GaP (F4̄3m, No. 216), P vacancy at the antiphase boundary on (110), after lateral translation from the ideal structure, q = +1, ΔE = E(defect at fault) − E(defect in bulk) / PBEsol on rescaled r²SCAN geometries (VASP) (remark: not checked against measurements; the reference site may not be converged) / site energy (1.0 Å from the fault's middle, beside 1 P and 3 Ga): -0.661 eV / site energy (2.9 Å from the fault's middle, beside 4 Ga): -0.374 eV
Ge (Fd-3m), Zr on Ge's site at the intrinsic stacking fault on (111), charge 0, relative to its site in the bulk / r²SCAN (VASP) (remark: not checked against measurements; a lower structure may be missing) / site energy (0.4 Å from the fault's middle, in hexagonal stacking): -0.437 eV / site energy (2.9 Å from the fault's middle, in hexagonal stacking): -0.107 eV / site energy (3.7 Å from the fault's middle, in cubic stacking): -0.455 eV / site energy (10.3 Å from the fault's middle, in cubic stacking): -0.001 eV
GaAs (F4̄3m, No. 216), N_As at the (111) extrinsic stacking fault, charge state 0, relative to its bulk site / r²SCAN (VASP) (remark: not checked against measurements) / site energy (1.2 Å from the fault's middle towards the cation face, in cubic stacking): 0.020 eV / site energy (2.0 Å from the fault's middle towards the anion face, in hexagonal stacking): 0.014 eV / site energy (4.5 Å from the fault's middle towards the cation face, in hexagonal stacking): 0.016 eV / site energy (5.3 Å from the fault's middle towards the anion face, in cubic stacking): 0.011 eV / site energy (8.6 Å from the fault's middle towards the anion face, in cubic stacking): -0.002 eV
Al (Fm3̄m, No. 225), Ta solute atom at an Al lattice site, coherent TB on (111),, vs. its position in the bulk host / PBEsol on rescaled r²SCAN geometries (VASP) (remark: not checked against measurements; the reference site may not be converged) / site energy (0.0 Å from the fault's middle, in hexagonal stacking): -0.054 eV / site energy (2.3 Å from the fault's middle, in cubic stacking): 0.149 eV
Si (Fd3̄m, No. 227), oxygen interstitial at a coherent twin boundary (CTB) lying on (111), net charge 0, measured from its minimum-energy position in the bulk / r²SCAN (VASP) (remark: not checked against measurements) / site energy (0.0 Å from the fault's middle, beside 2 Si): -0.016 eV / site energy (1.4 Å from the fault's middle, beside 2 Si): 0.014 eV / site energy (3.2 Å from the fault's middle, beside 2 Si): 0.058 eV
SiC (P6₃mc, No. 186), substitutional Te on the Si site at the (6,2) double Shockley stacking fault on the (0001) plane, 4H, Zhdanov symbol read toward the Si-face, q = 0, referenced to its hexagonal site in bulk / PBEsol on rescaled r²SCAN geometries (VASP) (remark: not checked against measurements; the charge may not stay on the guest; a lower structure may be missing) / site energy (0.9 Å from the fault's middle towards the anion face, in cubic stacking): -0.719 eV / site energy (1.6 Å from the fault's middle towards the cation face, in cubic stacking): -0.688 eV